Calculated properties

tetragonal ZrO2:Ge,Ce (P42/nmc, 6.25% Ge and 6.25% Ce relative to all cations), fully relaxed, single Zr28Ge2Ce2O64 SQS
functional: r2SCAN+rVV10
mean Ge charge state from Bader partitioning, positive for electron loss: 2.48 e
mean Zr charge state from Bader partitioning, positive for electron loss: 2.70 e
mean Ce charge state from Bader partitioning, positive for electron loss: 2.43 e
mean O charge state from Bader partitioning, positive for electron loss: -1.33 e